Simulation summary

LiNa2 (space group P-3m1) by PW91 (remark: doubtful: it includes the strain energy of another functional's geometry) -> energy of mixing from Li and Na in the Im-3m structure 44.80 meV/atom